[r2SCAN+U] Ba2FeCrO8 (I-4, tetragonal) (remark: the magnetic order is undecided): net spin moment = 0.17 Bohr magnetons per atom
[DFT-r2SCAN] ThIrH3 (P-6m2, hexagonal): net spin moment = 0.00 Bohr magnetons per atom
[DFT-r2SCAN] Zn2(BO3)(OH) (P21, monoclinic): net spin moment = 0.00 Bohr magnetons per atom
[DFT-r2SCAN] Mn6Si5 (Ibam): net spin moment = 1.37 Bohr magnetons per atom
[r2SCAN+rVV10] BiAu3I6 (P312, trigonal): net spin moment = 0.00 Bohr magnetons per atom
[DFT-r2SCAN] Ni8B (Fm-3m): net spin moment = 0.40 Bohr magnetons per atom
[DFT-r2SCAN] ordered VSb0.5P0.5 (Cmcm, orthorhombic): net spin moment = 0.00 Bohr magnetons per atom
[DFT-r2SCAN] Co8Ni3Cu3 (P-6m2) (remark: the magnetic order is undecided): net spin moment = 0.00 Bohr magnetons per atom